Simulation summary

formula, system, method, remark, result
product state of O-H* + MoCp2H2 → O-MoH(C5H5)2* + H2 on a-SiO2 at 4.1 OH nm⁻², "reaction MoH(C5H5)2* + H2 → MoH2(C5H5)2* + H* (with that H on an atom that held the fragment, and then MoC10H12 leaves to the gas), 1.45 nm² periodic slab, gas held at 10 Pa", transition-state theory on optB88-vdW//r2SCAN+rVV10, not checked against measurements; one patch of a glass that a learned potential made; the precursor's own reaction is doubtful; the slab has a lower form, Arrhenius activation energy for desorption of the gaseous product at 250 °C 1.28 eV; log10(k_des/s⁻¹) of the gaseous product at 250 °C 6.3
clean tungsten (110) surface, "reaction [C2H6N]* + WF6 → F* + [C2H6N]WF5 at a full inhibitor layer of bis(dimethylamino)dimethylsilane (bound by SiMe2(NMe2)2 → SiC4H12N* + C2H6N*; 1.3 per nm²), 1.48 nm² periodic slab, gas held at 10 Pa", transition-state theory on optB88-vdW//r2SCAN+rVV10, not checked against measurements; other bonds change too; with estimated vibrations, Arrhenius activation energy for desorption of the gaseous product at 400 °C 1.02 eV; log10(k_des/s⁻¹) of the gaseous product at 400 °C 12.0
amorphous HfO2 with 6.7 OH per nm², "reaction O-H* + HfCl4 → O-HfCl3* + HCl at a full inhibitor layer of pinacolborane (bound by HBpin + H* → BC6H12O2* + H2; 3.3 per nm²), less one molecule per cell,, 1.19 nm² cell, gas at 10 Pa", transition-state theory on r2SCAN+rVV10, "not checked against measurements; one patch of a glass that a learned potential made; the rate leaves out the wait in a deeper state, so may be far too fast; with estimated vibrations", Arrhenius activation energy for desorption of the gaseous product at 250 °C 0.31 eV; log10(A_des / s⁻¹) for the gaseous product at 250 °C 14.2; log10(k_des/s⁻¹) of the gaseous product at 250 °C 11.3
a-Si3N4 with 4.3 NH2/nm² and 4.3 NH/nm², "reaction N-H* + Ru(acac)2(CO)2 → N-Ru(acac)(CO)2* + Hacac (Ru(acac)2(CO)2 = bis(acetylacetonato)dicarbonylruthenium), 2.33 nm² periodic slab, gas held at 10 Pa", transition-state theory on optB88-vdW//r2SCAN+rVV10, not checked against measurements; its edge-sharing tetrahedra may be unusually reactive; one patch of a glass that a learned potential made; the slab has a lower form, Arrhenius activation energy for desorption of the gaseous product at 250 °C 1.05 eV; log10(k_des/s⁻¹) of the gaseous product at 250 °C 9.7
"H-terminated Si(100)-(2×1), one H per surface dimer atom", "reaction Si-H* + MoO2Cl2 → Si-MoO2Cl* + HCl (with one of its O inserted into a bond of the surface), 1.18 nm² periodic slab, gas held at 10 Pa", transition-state theory on optB88-vdW//r2SCAN+rVV10, "not checked against measurements; a lower, reacted state exists; a structure isn't fully relaxed; other bonds change too; with estimated vibrations", Arrhenius activation energy for desorption of the gaseous product at 250 °C 0.42 eV; log10(k_des/s⁻¹) of the gaseous product at 250 °C 10.4
amorphous Al2O3 bearing 7.2 fluorine atoms per square nanometer, "reaction F* + MoCl5 → Cl* + MoFCl4, 1.11 nm² periodic slab, gas held at 10 Pa", transition-state theory on optB88-vdW//r2SCAN+rVV10, not checked against measurements; one patch of a glass that a learned potential made; other bonds change too; the slab has a lower form; with estimated vibrations, Arrhenius activation energy for desorption of the gaseous product at 250 °C 2.55 eV; log10(k_des/s⁻¹) of the gaseous product at 250 °C -7.5
a-InGaZnO4 (6.9 OH/nm²), "reaction Ru(PhEt)(Et-chd) → Ru(PhEt)* + Et-chd (Ru(PhEt)(Et-chd) = (1-ethyl-1,4-cyclohexadiene)(ethylbenzene)ruthenium), 1.16 nm² periodic slab, gas held at 10 Pa", transition-state theory on r2SCAN+rVV10, not checked against measurements; one patch of a glass that a learned potential made; the slab has a lower form; with estimated vibrations, Arrhenius activation energy for desorption of the gaseous product at 250 °C 0.77 eV; log10(A_des / s⁻¹) for the gaseous product at 250 °C 14.4; log10(k_des/s⁻¹) of the gaseous product at 250 °C 7.0
clean copper (111) surface, "reaction [C6H6N]* + Hf(MeCp)2Me2 → Me* + [C6H6N]Hf(MeCp)2Me (Hf(MeCp)2Me2 = dimethylbis(methylcyclopentadienyl)hafnium) at a full inhibitor layer of aniline (bound by aniline → C6H6N* + ½ H2; 5.4 per nm²), 1.48 nm² periodic slab, gas held at 10 Pa", transition-state theory on rev-vdW-DF2//r2SCAN+rVV10, "not checked against measurements; a surface atom is drawn up, over an unknown barrier; the separated products may be too high; with estimated vibrations", Arrhenius activation energy for desorption of the gaseous product at 250 °C 1.10 eV; log10(k_des/s⁻¹) of the gaseous product at 250 °C 8.4
wurtzite CoO(0001) with 5.7 bridging OH per nm² (a model of native cobalt oxide), "reaction Mo(cht)(CO)3 → C10H7MoO3* + H* (by C-H scission, and then H2O leaves to the gas, taking the surface's OH with it; Mo(cht)(CO)3 = tricarbonyl(cycloheptatriene)molybdenum), 1.40 nm² periodic slab, gas held at 10 Pa", transition-state theory on HSE06-D3(BJ)//r2SCAN+rVV10, not checked against measurements, Arrhenius activation energy for desorption of the gaseous product at 250 °C 0.81 eV; log10(k_des/s⁻¹) of the gaseous product at 250 °C 8.5
NH-covered TiN(111) with one group on every site that the next nitrogen layer would occupy, "reaction Ru(tmm)(CO)3 → Ru(tmm)(CO)2* + CO (Ru(tmm)(CO)3 = tricarbonyl(trimethylenemethane)ruthenium), 0.93 nm² periodic slab, gas held at 10 Pa", transition-state theory on rev-vdW-DF2//r2SCAN+rVV10, "not checked against measurements; a product has no bond to the surface, and might desorb", Arrhenius activation energy for desorption of the gaseous product at 250 °C 0.09 eV; log10(k_des/s⁻¹) of the gaseous product at 250 °C 13.0
a-MoO3 with 4.1 OH/nm² (Mo native oxide model), "reaction Mo(C6H6)2 → C12H11Mo* + H* (by C-H scission, and then H2O leaves to the gas, taking the surface's OH with it), 1.46 nm² periodic slab, gas held at 10 Pa", transition-state theory on r2SCAN+rVV10, not checked against measurements; a structure isn't fully relaxed; one patch of a glass that a learned potential made; other bonds change too; the path was followed in a higher electronic state, Arrhenius activation energy for desorption of the gaseous product at 250 °C 0.89 eV; log10(A_des / s⁻¹) for the gaseous product at 250 °C 17.0; log10(k_des/s⁻¹) of the gaseous product at 250 °C 8.5